Computed values

With r2SCAN+U, we obtain for Bi$_2$MnO$_6$ (P4$_2$/mnm) a cell volume per atom of 13 A^3/atom.